Simulation summary

formula; symmetry; case; method; remark; result
Al(111) + 4.8 H/nm² (adsorbed on the bare surface); -; 0.83 nm² cell; rev-vdW-DF2//r²SCAN+rVV10; "a rebuilt layer, which a real surface needn't reach; r2SCAN+rVV10 missed its lab check on level shifts"; "work function 4.44 eV; Δφ vs. the unmodified surface 0.20 eV"
SiH3 adlayer on the Si-terminated C54 TiSi2(111) surface; -; 1.36 nm² cell; rev-vdW-DF2; "the surface itself rearranges; at best metastable in rev-vdW-DF2"; "eΦ at an adsorbate coverage of 8.8 per nm² 4.68 eV; Bader net charge per adsorbed species (mean) at 8.8/nm² -0.17 e"
fully strained (unrelaxed in-plane) epitaxial V layer on Hf(0001); -; 3 monolayers; r²SCAN+rVV10; the slab's magnetism may be an artefact; "work function 3.54 eV; d_min between first-ML atoms and substrate Hf 2.80 Å; absolute Hirshfeld spin moment per atom of the top layer 2.24 Bohr magnetons; top-layer d-band center, εd − EF 0.98 eV"
(100) facet of δ-Ni2Si (b < a < c setting), Ni-terminated, with adsorbed CH2CHCH2; -; 1.05 nm² cell; rev-vdW-DF2; -; "eΦ at an adsorbate coverage of 1.0 per nm² 4.55 eV; Bader net charge per adsorbed species (mean) at 1.0/nm² -0.18 e; eΦ at an adsorbate coverage of 1.9 per nm² 4.36 eV; Bader net charge per adsorbed species (mean) at 1.9/nm² -0.22 e; eΦ at an adsorbate coverage of 2.9 per nm² 4.24 eV; Bader net charge per adsorbed species (mean) at 2.9/nm² -0.25 e"
Me-amd-covered Ru(0001); -; 1.02 nm² cell, Me-amd: N,N'-dimethylacetamidinate; rev-vdW-DF2; -; "eΦ at an adsorbate coverage of 1.0 per nm² 3.77 eV; Bader net charge per adsorbed species (mean) at 1.0/nm² -0.35 e; eΦ at an adsorbate coverage of 2.0 per nm² 2.92 eV; Bader net charge per adsorbed species (mean) at 2.0/nm² -0.43 e; eΦ at an adsorbate coverage of 2.9 per nm² 2.58 eV; Bader net charge per adsorbed species (mean) at 2.9/nm² -0.48 e"
TaP; I41md; free-standing 0.57 nm thick (001) film, 4 atomic layers, unlike faces with the top one Ta-terminated; DFT-r2SCAN; "this method missed its lab check on elements' work functions; magnetic here, unlike the bulk, perhaps spuriously"; (Φ_top + Φ_bottom)/2 4.83 eV
an adlayer of MeCp on Pt(111); -; 1.29 nm² cell; rev-vdW-DF2; a forced packing, past saturation; "eΦ at an adsorbate coverage of 3.9 per nm² 3.67 eV; Bader net charge per adsorbed species (mean) at 3.9/nm² -0.07 e"
adsorbed layer of carbon atoms on the mixed Mo–N termination of beta-Mo2N(001); -; 1.08 nm² cell; rev-vdW-DF2; -; "eΦ at an adsorbate coverage of 0.9 per nm² 4.22 eV; Bader net charge per adsorbed species (mean) at 0.9/nm² -1.26 e; eΦ at an adsorbate coverage of 3.7 per nm² 4.40 eV; Bader net charge per adsorbed species (mean) at 3.7/nm² -1.29 e; eΦ at an adsorbate coverage of 5.6 per nm² 4.41 eV; Bader net charge per adsorbed species (mean) at 5.6/nm² -1.37 e"